- monoclinic As2Te3, Al_As defect, 4i Wyckoff site, 6 Te neighbours, mean distance 2.88 Å: r²SCAN+rVV10 with HSE06 band edges (remark: a further charge may be stable; this method missed its lab check) single stable charge state of the dopant 0.00 e
- zinc-blende AlP, N_P defect: HSE06 single stable charge state of the dopant 0.00 e